Simulation summary

formula; system; theory; remark; 1-sigma scatter of the In 3d core-electron binding energy shift (ΔCEBE) across 47 sites where the atom concerned is indium [eV]
amorphous ternary oxide containing indium and gallium in a mole ratio of 1 to 1; "metal with a share of the trapped electrons at interstitial H (charge -1; with two electrons trapped on metals)"; HSE06 ΔSCF on r²SCAN geometries; "not checked against measurements; a learned potential made the glass; some sites may ionize in a larger cell; some sites aren't minima in HSE06; most sites include a lasting rearrangement of the glass; most sites are probably less stable than at charge +1"; 0.28